Calculated properties

EV93 gives triclinic HgVO<sub>3</sub> in P-1, no. 2 a calculated smallest direct gap of 2.249 eV.

LDA gives orthorhombic CaLa<sub>3</sub>Se<sub>4</sub> in Cmmm, no. 65 a density of states within about 0.4 eV of the Fermi level of 0.549 states/eV per atom.